Calculated properties

We ran r2SCAN on HSE06 geometries on the O_i defect in baddeleyite-type hafnium(IV) oxide (charge -1, spin 1/2, about C1 symmetry, nucleus: Hf with 8 O at 2.05 to 2.37 Å, 2.35 Å from the atom with the most spin) (remark: this charge is never the stable one; the isotropic part lacks core polarization) and found that its isotropic ¹⁷⁷Hf hyperfine coupling a is -9.13 MHz and its axial ¹⁷⁷Hf hyperfine coupling b (A∥ = a + 2b) is 0.20 MHz.